Simulation summary

## NaCl (100) [Fm-3m]/Bi$_2$SiO$_5$ (110) [Cmc2$_1$] heterojunction, coincidence cell 3
r²SCAN+rVV10 with HSE06 band edges results
valence band lineup (NaCl measured from Bi$_2$SiO$_5$): -1.01 eV
conduction band lineup (NaCl measured from Bi$_2$SiO$_5$): 1.93 eV

## AlSb (110) [F-43m]/CdSe (110) [F-43m] heterojunction
r²SCAN+rVV10 with HSE06 band edges results
valence band lineup (AlSb measured from CdSe): 1.17 eV
conduction band lineup (AlSb measured from CdSe): 1.33 eV

## SrSe (100) [Fm-3m]/Li$_3$P (0001) [P6$_3$/mmc] heterojunction
r²SCAN+rVV10 with HSE06 band edges results
valence band lineup (SrSe measured from Li$_3$P): -1.25 eV
conduction band lineup (SrSe measured from Li$_3$P): 0.403 eV

## P-3m1 La2O2S(01-11) on Fm-3m KCl(100)
r²SCAN+rVV10 with HSE06 band edges results
valence band lineup (La$_2$O$_2$S measured from KCl): 1.95 eV
conduction band lineup (La$_2$O$_2$S measured from KCl): -0.561 eV

## SnO$_2$ (110) [P4$_2$/mnm]/HfGeO$_4$ (112) [I4$_1$/a] heterojunction, coincidence cell 2
r²SCAN+rVV10 with HSE06 band edges results
valence band lineup (SnO$_2$ measured from HfGeO$_4$): 0.418 eV
conduction band lineup (SnO$_2$ measured from HfGeO$_4$): -2.97 eV

## P-3m1 Ba5Nb4O15(0001) on Pnma Ca2Si(100)
r²SCAN+rVV10 with HSE06 band edges results
valence band lineup (Ba$_5$Nb$_4$O$_{15}$ measured from Ca$_2$Si): -3.81 eV
conduction band lineup (Ba$_5$Nb$_4$O$_{15}$ measured from Ca$_2$Si): -0.386 eV

## KZnF$_3$ (110) [Pm-3m]/ZrGeTe$_4$ (010) [Cmc2$_1$] heterojunction
r²SCAN+rVV10 with HSE06 band edges results
valence band lineup (KZnF$_3$ measured from ZrGeTe$_4$): -4.18 eV
conduction band lineup (KZnF$_3$ measured from ZrGeTe$_4$): 1.56 eV

## InS (010) [Pnnm]/SnS (100) [Pnma] heterojunction, coincidence cell 2
r²SCAN+rVV10 with HSE06 band edges results
valence band lineup (InS measured from SnS): -1.62 eV
conduction band lineup (InS measured from SnS): -0.961 eV

## P3221 SiO2(10-10) on Pnma CaTiO3(100)
r²SCAN+rVV10 with HSE06 band edges results
valence band lineup (SiO$_2$ measured from CaTiO$_3$): -1.11 eV
conduction band lineup (SiO$_2$ measured from CaTiO$_3$): 2.83 eV

## GaAs (110) [F-43m]/Ca$_2$SiO$_4$ (100) [Pnma] heterojunction
r²SCAN+rVV10 with HSE06 band edges results
valence band lineup (GaAs measured from Ca$_2$SiO$_4$): 2.03 eV
conduction band lineup (GaAs measured from Ca$_2$SiO$_4$): -2.60 eV

## Ag$_2$BaS$_2$ (0001) [P-3m1]/C (111) [Fd-3m] heterojunction
r²SCAN+rVV10 with HSE06 band edges results
valence band lineup (Ag$_2$BaS$_2$ measured from C): -0.459 eV
conduction band lineup (Ag$_2$BaS$_2$ measured from C): -3.78 eV

## HfSe$_3$ (001) [P2$_1$/m]/RbNdO$_2$ (10-14) [R-3m] heterojunction
r²SCAN+rVV10 with HSE06 band edges results
remark: 4f levels left out
valence band lineup (HfSe$_3$ measured from RbNdO$_2$): 0.418 eV
conduction band lineup (HfSe$_3$ measured from RbNdO$_2$): -3.54 eV

## SnNb$_2$O$_6$ (100) [C2/c]/Ca$_2$SiO$_4$ (010) [Pnma] heterojunction
r²SCAN+rVV10 with HSE06 band edges results
valence band lineup (SnNb$_2$O$_6$ measured from Ca$_2$SiO$_4$): 2.05 eV
conduction band lineup (SnNb$_2$O$_6$ measured from Ca$_2$SiO$_4$): -1.40 eV

## CrN (100) [Fm-3m]/PtGeSe (100) [Pca2$_1$] heterojunction, coincidence cell 3
r²SCAN+rVV10 with HSE06 band edges results
valence band lineup (CrN measured from PtGeSe): -0.335 eV
conduction band lineup (CrN measured from PtGeSe): 0.386 eV

## ZrO$_2$ (111) [Fm-3m]/GdVO$_4$ (100) [I4$_1$/amd] heterojunction
r²SCAN+rVV10 with HSE06 band edges results
remark: 4f levels left out
valence band lineup (ZrO$_2$ measured from GdVO$_4$): 0.268 eV
conduction band lineup (ZrO$_2$ measured from GdVO$_4$): 0.804 eV

## P61 In2Se3(10-10) on I4/mmm La2O2Te(101)
r²SCAN+rVV10 with HSE06 band edges results
valence band lineup (In$_2$Se$_3$ measured from La$_2$O$_2$Te): -1.07 eV
conduction band lineup (In$_2$Se$_3$ measured from La$_2$O$_2$Te): -1.83 eV

## SrMg$_2$As$_2$ (10-11) [P-3m1]/AgInS$_2$ (110) [I-42d] heterojunction
r²SCAN+rVV10 with HSE06 band edges results
valence band lineup (SrMg$_2$As$_2$ measured from AgInS$_2$): 0.910 eV
conduction band lineup (SrMg$_2$As$_2$ measured from AgInS$_2$): 1.31 eV

## Fm-3m AgBr(111) on P-3m1 HfS2(0001)
r²SCAN+rVV10 with HSE06 band edges results
valence band lineup (AgBr measured from HfS$_2$): 1.09 eV
conduction band lineup (AgBr measured from HfS$_2$): 1.19 eV

## ScNbO$_4$ (110) [P2/c]/InGaAs$_2$ (100) [P-4m2] [zincblende (110)] heterojunction, coincidence cell 2
r²SCAN+rVV10 with HSE06 band edges results
valence band lineup (ScNbO$_4$ measured from InGaAs$_2$): -3.63 eV
conduction band lineup (ScNbO$_4$ measured from InGaAs$_2$): 0.946 eV

## PbTi$_3$O$_7$ (001) [P2$_1$/m]/LaTaO$_4$ (011) [P2$_1$/c] heterojunction, coincidence cell 2
r²SCAN+rVV10 with HSE06 band edges results
valence band lineup (PbTi$_3$O$_7$ measured from LaTaO$_4$): 1.14 eV
conduction band lineup (PbTi$_3$O$_7$ measured from LaTaO$_4$): -0.575 eV

## CaP (10-10) [P-62m]/Ca$_2$AsI (0001) [R-3m] heterojunction
r²SCAN+rVV10 with HSE06 band edges results
valence band lineup (CaP measured from Ca$_2$AsI): 0.0878 eV
conduction band lineup (CaP measured from Ca$_2$AsI): -0.990 eV

## AlGaN$_2$ (100) [Pmc2$_1$] [wurtzite (11-20)]/AlP (110) [F-43m] heterojunction
r²SCAN+rVV10 with HSE06 band edges results
valence band lineup (AlGaN$_2$ measured from AlP): -1.45 eV
conduction band lineup (AlGaN$_2$ measured from AlP): 0.671 eV

## Fm-3m BaS(100) on R-3m RbPrSe2(10-14)
r²SCAN+rVV10 with HSE06 band edges results
remark: 4f levels left out
valence band lineup (BaS measured from RbPrSe$_2$): -0.683 eV
conduction band lineup (BaS measured from RbPrSe$_2$): -0.133 eV

## BN (0001) [P6$_3$/mmc]/SrCO$_3$ (100) [Pnma] heterojunction
r²SCAN+rVV10 with HSE06 band edges results
valence band lineup (BN measured from SrCO$_3$): 0.640 eV
conduction band lineup (BN measured from SrCO$_3$): -0.245 eV

## P4/nmm NaMgAs(101) on P-4m2 AlInP2(100) [zincblende (110)], fit 2
r²SCAN+rVV10 with HSE06 band edges results
valence band lineup (NaMgAs measured from AlInP$_2$): 0.0488 eV
conduction band lineup (NaMgAs measured from AlInP$_2$): -0.382 eV

## ZnO$_2$H$_2$ (101) [P2$_1$2$_1$2$_1$]/Al$_2$O$_3$ (01-12) [R-3c] heterojunction, coincidence cell 2
r²SCAN+rVV10 with HSE06 band edges results
valence band lineup (ZnO$_2$H$_2$ measured from Al$_2$O$_3$): -0.312 eV
conduction band lineup (ZnO$_2$H$_2$ measured from Al$_2$O$_3$): -3.59 eV

## Fm-3m NaCl(100) on I4/mmm K2HgO2(001)
r²SCAN+rVV10 with HSE06 band edges results
valence band lineup (NaCl measured from K$_2$HgO$_2$): -1.66 eV
conduction band lineup (NaCl measured from K$_2$HgO$_2$): 1.74 eV

## CsN$_3$ (112) [I4/mcm]/Ga$_2$O$_3$ (100) [C2/m] heterojunction
r²SCAN+rVV10 with HSE06 band edges results
valence band lineup (CsN$_3$ measured from Ga$_2$O$_3$): 0.638 eV
conduction band lineup (CsN$_3$ measured from Ga$_2$O$_3$): 1.87 eV

## SrO (100) [Fm-3m]/GdNbO$_4$ (110) [C2/c] heterojunction
r²SCAN+rVV10 with HSE06 band edges results
remark: 4f levels left out
valence band lineup (SrO measured from GdNbO$_4$): 0.763 eV
conduction band lineup (SrO measured from GdNbO$_4$): 0.351 eV

## C2/c Nb2O5(001) on Pmc21 AlGaN2(010) [wurtzite (10-10)], fit 2
r²SCAN+rVV10 with HSE06 band edges results
valence band lineup (Nb$_2$O$_5$ measured from AlGaN$_2$): -1.31 eV
conduction band lineup (Nb$_2$O$_5$ measured from AlGaN$_2$): -1.59 eV

## BaSe$_3$ (100) [P-42$_1$m]/Al$_2$O$_3$ (0001) [R-3c] heterojunction
r²SCAN+rVV10 with HSE06 band edges results
valence band lineup (BaSe$_3$ measured from Al$_2$O$_3$): 3.05 eV
conduction band lineup (BaSe$_3$ measured from Al$_2$O$_3$): -3.29 eV

## Fm-3m MgO(100) on P212121 BaGeO3(001)
r²SCAN+rVV10 with HSE06 band edges results
valence band lineup (MgO measured from BaGeO$_3$): 1.18 eV
conduction band lineup (MgO measured from BaGeO$_3$): 2.37 eV